Computed values

At the PBEsol level, Zr4Zn3Al in P4/mmm (remark: without LO-TO splitting) shows a top zone-centre optical mode of 296 cm-1.